DFT results

According to r2SCAN+rVV10, the (10-1) Ni2TaSe2S surface in No. 11 (spin polarisation off) has an E_surf of 0.19 J/m².

According to DFT-r2SCAN, the (001) NiFe2B surface in No. 62 has an E_surf of 2.45 J/m².

At the DFT-HSE06 level, ordered GaAs0.875P0.125 in No. 216 shows a computed band gap with SOC of 1.38 eV.

According to the study of doping limits (r2SCAN+rVV10, against HSE06's band edges), Sb4Te3Se3 in Cm has a CBM energy minus n-type Fermi-level pinning energy of 0.09 eV and a p-type dopability limit above the valence band edge of -0.47 eV.